Calculated properties

* monoclinic ZrO2 (P21/c), Cl on O's site next to Mg on Zr's site, charge 0, spin 1/2, on the O site with 3 Zr at a mean 2.09 Å, about C1 symmetry, nucleus: Cl with 1 Mg at 2.34 Å, 3 Zr at 2.49 to 3.26 Å and 1 O at 2.50 Å, part of the defect, 2.5 Å from the atom with the most spin: PBEsol on HSE06 geometries (remark: this charge is never the stable one; the isotropic part lacks core polarization; in a test radical the isotropic part was over 25% off the all-electron value) a_iso(³⁵Cl) 35.3 MHz, axial part b of the chlorine-35 hyperfine interaction (where A∥ = a + 2b) 24.5 MHz